Computed values

crystal & symmetry & case & method & remark & result \\
\hline
TiSi & - & (100) film, about 13 Å thick, with Cu for the outermost Si & DFT-PBEsol & - & work function 3.1 eV \\
InGa3O6 & Cm & Pb substituting for Ga (site 2 of 3), 11.1% Pb & DFT-PBE & doubtful & net spin moment of the cell 0.416 μB; largest spin moment on one atom 0.088 μB \\
Mg$_{3}$Bi & Pm-3m & (111) facet, d$_{slab}$ = 7.9 Å & PBE+D3(BJ) & - & work function 4.0 eV \\
GaAlNAs & P3m1 & (11-20) facet, d$_{slab}$ = 7.0 Å & DFT-PBE & - & surface energy 0.0 J/m2 \\
HfNbS$_{4}$ & - & nanosheet & DFT-PBEsol & doubtful & density of states within about 0.4 eV of the Fermi level 0.555 states/eV per atom \\
CuInF$_{4}$ & Cmmm & - & DFT-r2SCAN & - & computed band gap 0.0 eV \\
3R-MoSSe & R3m & sheet, 2 layers & PBE+D3(BJ) & doubtful & ionization energy 5.8 eV \\
hexagonal diamond Sn & P63/mmc & (10-11) surface, 8.8 Å film, hydrogen-capped & DFT-r2SCAN & - & electron affinity 3.9 eV \\